DFT results

- aluminum arsenide/germanium heterostructure on a (110) GaAs substrate: HSE06 with spin–orbit coupling (remark: this method failed a lab check: barrier for electrons) conduction-band offset (Ge minus AlAs) 0.000331 eV; vs measured: the interface of Ge with AlAs: conduction band offset = 0.55 eV (AlAs's edge is the higher, 300 K)